Calculated properties

1. CsInF<sub>3</sub> (Fm-3m): r²SCAN heat of formation -2.73 eV atom⁻¹
2. CrVS<sub>3</sub> (R-3): r²SCAN+rVV10 heat of formation -1.13 eV atom⁻¹